Compound; Case; Theory; Thermoelectric power (TEP) at 600 K with doping of 1e+18 per cubic centimetre [μV K⁻¹]; Thermoelectric power (TEP) at 600 K with doping of 1e+19 per cubic centimetre [μV K⁻¹]; Thermoelectric power (TEP) at 600 K with doping of 1e+20 per cubic centimetre [μV K⁻¹]; Thermoelectric power (TEP) at 600 K with doping of 1e+21 per cubic centimetre [μV K⁻¹]
cubic spinel zinc indate; p-type carriers; HSE06 with spin–orbit coupling; 894; 695; 497; 297